| formula | space group | system | functional | remark | result |
|---|---|---|---|---|---|
| Ag6Mg8Sn | #148 | (11-20) slab, t_film = 8.0 Å | DFT (LDA) | doubtful | average DOS within approximately ±0.2 eV of the Fermi level 0.342 states/eV per atom |
| Cr16MoNb4V3 | #215 | - | MS-PBEl | doubtful: it includes the strain energy of another functional's geometry | enthalpy of formation 0.15 eV/atom |
| NiRu4Y5 | #123 | (101) slab, t_film = 9.9 Å | DFT-HSE06 | - | theoretical VBM–CBM gap 0.00 eV |
| AsSn2Te | #164 | Cl_Te (site 2 of 2), substitution level 1/9 | DFT-PBEsol | - | average DOS within approximately ±0.4 eV of the Fermi level 0.428 states/eV per atom |